Calculated properties

Ca<sub>4</sub>CI<sub>4</sub> (#139), at 1.5 GPa; DFT-r2SCAN; calculated bandgap energy: 0.32 eV
MoReS<sub>4</sub> (#164), at 6 GPa; PBE+D3(BJ); V/N: 15.7 Å3/atom
BaPbSn<sub>2</sub>O<sub>6</sub> (#123), -3% uniaxial strain parallel to [110]; SevenNet-l3i5 (machine-learned potential); strain energy: 8.895 meV atom⁻¹; uniaxial stress (+ tensile, − compressive): -6.653 GPa
BeFeNi2 (P4/mmm); DFT (LDA); total magnetic moment per atom: 0.76 μ_B/atom